Calculated properties

formula & space group & system & theory & remark & result \\
\hline
Sn at the symmetric Σ9 (221)[1-10] tilt GB in Mo (bcc) & - & solute coverage 1.12 atoms/nm² & RPBE & the same calculation in r2SCAN missed its lab check & minimum segregation energy over all sites, relative to the most stable bulk Mo site (negative if bound) -1.17 eV \\
α-cristobalite SiO₂(101) with a single-silanol surface concentration of 4.9 × 10¹⁴ cm⁻² & - & reaction O-SiH(NMe2)2* + glycol → O-SiH(NMe2)(OCH2CH2OH)* + HNMe2 (co-reactant's ligand exchange; following O-H* + SiH(NMe2)3 → O-SiH(NMe2)2* + HNMe2; the grafted Si is bonded to one O of the surface), 1.63 nm² supercell & r2SCAN+rVV10 & - & final-state Si–O bond length (new bond) 1.68 Å; final-state H–O bond length (new bond) 0.97 Å \\
anatase TiO₂(001) hydroxylated to 4.7 terminal OH groups/nm² & - & O atom (bonded to H and O, and to Ti of the surface) of intact adsorbed H2O2, adsorbed at a surface density of 0.78 × 10¹⁴ per cm² & r2SCAN ΔSCF on r2SCAN+rVV10 geometries & not checked against measurements; the real surface's full reconstruction is left out & O 1s initial-state CLS relative to the O bonded to H and O in the free H₂O₂ molecule 1.64 eV \\
hexagonal La₂O₃ & - & vacancy-Y pair (V_O–Y_La), charge +1, spin 1/2, on the O site with 6 La at a mean 2.73 Å, about Cs symmetry, nucleus: La with 7 O at 2.35 to 2.78 Å, 6.14 Å from the atom with the most spin, mean of 2 alike & r2SCAN on HSE06 geometries & - & atomic spin population (Voronoi partitioning) 0.001 electrons \\
aqueous conversion of [Ti(C2O4)2(OH)(H2O)]⁻ (distorted octahedral, singlet, ligand bound by 4 carboxyl O) to [Ti(C2HO4)(C2O4)(OH)2]⁻ (octahedral, singlet, ligand bound by 4 carboxyl O, protonated at carboxyl O) & - & balanced by liquid water; ligand, in any protonation state: oxalate & LC-ωPBE-D3(BJ)/SMD//B3LYP-D4 with no outer waters & not checked against measurements & standard Gibbs energy change at 25 °C 12.5 kJ mol⁻¹ \\
beta-Ga₂O₃ & C2/m & K replacing Ga (K_Ga), charge +2, spin 2, on the Ga site with 4 O at a mean 1.84 Å, about C1 symmetry, nucleus: Ga with 6 O at 1.87 to 2.10 Å, 5.03 Å from the atom with the most spin & DD-PBE0 on HSE06 geometries & a lower, rearranged state exists; the ground state is unsure; the isotropic part lacks core polarization & isotropic hf interaction constant a of ⁶⁹Ga -24.6 MHz; Ga-69 dipolar hyperfine constant A_dip (A∥ = A_iso + 2A_dip) -0.50 MHz \\
tetragonal (P42/nmc) ZrO2 with Mg on 6.25% of the cation sites and W on 6.25% of the cation sites & - & stress-free, one quasi-random Zr28Mg2W2O64 cell & r2SCAN+rVV10 & this method missed its lab check; the tetragonal cell is distorted, and is tetragonal only on average & average clamped static dielectric constant 43.6; lowest eigenvalue of the clamped static dielectric tensor 19.7; middle eigenvalue of the static dielectric tensor at fixed strain 49.3; largest principal static relative permittivity ε^S 61.6 \\
the reaction AlH(CH3)2* → Al(CH3)2* + H* on Al/Sc-terminated Al3Sc(111) precovered with 10.3 Sc per nm² & - & 1.16 nm² cell & r2SCAN+rVV10//rev-vdW-DF2 & the same calculation in rev-vdW-DF2 missed its lab check on clean surfaces' barriers; may include the slab's own magnetism; the clean surface was searched harder than the layer; the clean surface's value is doubtful & transition-state energy relative to that on the clean surface, both referenced to the gas phase -0.89 eV \\